Computed values

At the r2SCAN+rVV10 level, CsNaTiTe3 (C2/c) shows a Te 5p orbital occupancy per atom of 4.8 and a tellurium 5p band centre (filled states only, valence band top at zero) of -2.03 eV.

According to DFT (r2SCAN), K2YbHgF6 (C2) has a Hg 5d orbital occupancy per atom of 10, an E_F-referenced center of mass of the occupied Hg 5d partial DOS of -5.95 eV, a F 2p orbital occupancy per atom of 5.7 and an E_F-referenced center of mass of the occupied F 2p partial DOS of -4.62 eV.

At the r2SCAN+U level, LuMnF7 (P2_1/m) shows a F 2p orbital occupancy per atom of 5.5 and a fluorine 2p band centre (filled states only, valence band top at zero) of -2.22 eV.

At the DFT (r2SCAN) level, La4W3N10 (I4/mmm) shows a La 5d orbital occupancy per atom of 1.2, an E_F-referenced center of mass of the occupied La 5d partial DOS of -3.05 eV, a La 4f orbital occupancy per atom of 0.2, an E_F-referenced center of mass of the occupied La 4f partial DOS of -1.78 eV, a W 5d orbital occupancy per atom of 3.3 and an E_F-referenced center of mass of the occupied W 5d partial DOS of -4.50 eV.

At the DFT (r2SCAN) level, CaAg2(SeO3)2 (C2/m) shows an Ag 4d orbital occupancy per atom of 9.9, a silver 4d band centre (filled states only, valence band top at zero) of -1.75 eV, a Se 4p orbital occupancy per atom of 2.2, a selenium 4p band centre (filled states only, valence band top at zero) of -5.24 eV, an O 2p orbital occupancy per atom of 5.0 and an oxygen 2p band centre (filled states only, valence band top at zero) of -3.04 eV.

At the DFT (r2SCAN) level, ThCo (Cmcm) shows a Th 6d orbital occupancy per atom of 3.0, an E_F-referenced center of mass of the occupied Th 6d partial DOS of -2.32 eV, a Th 5f orbital occupancy per atom of 0.6, an E_F-referenced center of mass of the occupied Th 5f partial DOS of -1.53 eV, a Co 3d orbital occupancy per atom of 7.9 and an E_F-referenced center of mass of the occupied Co 3d partial DOS of -1.71 eV.

At the DFT (r2SCAN) level, Ba3Pd4Zn7 (C2/m) shows a Ba 5p orbital occupancy per atom of 6.0, an E_F-referenced center of mass of the occupied Ba 5p partial DOS of -14.03 eV, a Pd 4d orbital occupancy per atom of 9.6, an E_F-referenced center of mass of the occupied Pd 4d partial DOS of -3.11 eV, a Zn 3d orbital occupancy per atom of 10 and an E_F-referenced center of mass of the occupied Zn 3d partial DOS of -7.50 eV.

At the r2SCAN+U level, La2CuNiO6 (R-3) shows a Ni 3d orbital occupancy per atom of 8.0, an E_F-referenced center of mass of the occupied Ni 3d partial DOS of -3.45 eV, an O 2p orbital occupancy per atom of 4.9 and an E_F-referenced center of mass of the occupied O 2p partial DOS of -2.65 eV.